SrZn3Ga2 (P6/mmm), neutral Zn-on-Ga antisite, 36-atom cell, from the pure elements; optPBE-vdW (remark: doubtful: it includes the strain energy of another functional's geometry); defect formation enthalpy ΔH$_f$ -0.1 eV
LaAg$_5$ (F$\bar{4}$3m, cubic), B$_{\mathrm{i}}^{×}$, 24-atom supercell, La-rich conditions; OFR2 (remark: doubtful: it includes the strain energy of another functional's geometry); defect formation enthalpy ΔH$_f$ 1.7 eV
Bi2InSbTe6, (010) film, about 10 Å thick (on the ordered crystal's own axes); HISS (remark: doubtful: this k-mesh is coarse for a metal); work function 4.4 eV
GaB2P3 (Imm2); r2SCAN; calculated VBM–CBM gap 0.7 eV